Compound, Symmetry, Case, Functional, Result
Pd2Si, Pnma, -, DFT-PBEsol, density of states within about 0.4 eV of the Fermi level 0.188 states/eV per atom
AgNiAl, I4mm, "point defect Co_Ni, 1 in 9", DFT (r2SCAN), density of states within about 0.4 eV of the Fermi level 0.373 states/eV per atom; spin polarisation near the Fermi level -3.24 %; net spin moment of the cell 1.478 μB; largest spin moment on one atom 1.444 μB
KRbCu2Cl3Br3, Cm, -, DFT-PBE, density of states within about 0.4 eV of the Fermi level 0.498 states/eV per atom; spin polarisation near the Fermi level -25.71 %; largest spin moment on one atom 0.391 μB
WReS3Te, P21/m, -, optB88-vdW, density of states within about 0.4 eV of the Fermi level 0.385 states/eV per atom
NbMoB₄, P6/mmm, -, DFT (LDA), density of states within about 0.4 eV of the Fermi level 0.383 states/eV per atom
Mn6CuAlC2, P4/mmm, -, DFT (r2SCAN), density of states within about 0.4 eV of the Fermi level 0.571 states/eV per atom; spin polarisation near the Fermi level -24.40 %; largest spin moment on one atom 2.723 μB
TiWC2, R-3m, -, LDA (VWN), density of states within about 0.4 eV of the Fermi level 0.330 states/eV per atom
ordered TaAs₀.₅P₀.₅, Imm2, "neutral point defect As_Ta (next to 2 As and 4 P), 36-atom cell", DFT-PBEsol, density of states within about 0.4 eV of the Fermi level 0.294 states/eV per atom
PtNiCuAl3, R3m, "Ge substituting for Ni, 1 in 4", DFT-PBEsol, density of states within about 0.4 eV of the Fermi level 0.440 states/eV per atom
CaPd₅, P6/mmm, "point defect Cd_Ca, 1 in 6", DFT-PBE, density of states within about 0.4 eV of the Fermi level 0.825 states/eV per atom
Mg₂HgZnO₄, Pmmm, under +1% of biaxial strain in the (100) plane, DFT (LDA), density of states within about 0.4 eV of the Fermi level 0.084 states/eV per atom
HfTaSe₄, -, "point defect Cl_Se (next to 1 Hf and 2 Ta) in a sheet, under -3% of biaxial strain in its plane, 12.5% Cl", DFT-PBEsol, density of states within about 0.4 eV of the Fermi level 0.395 states/eV per atom
ZrWC2, R-3m, -, DFT (LDA), density of states within about 0.4 eV of the Fermi level 0.295 states/eV per atom
δ-WN, P-6m2, "point defect Sb_W, 12.5% Sb", optB88-vdW, density of states within about 0.4 eV of the Fermi level 0.237 states/eV per atom
Sn5Ge3Si2, Cm, -, SCAN, density of states within about 0.4 eV of the Fermi level 0.099 states/eV per atom
WPdGe, P-62m, -, DFT (r2SCAN), density of states within about 0.4 eV of the Fermi level 0.613 states/eV per atom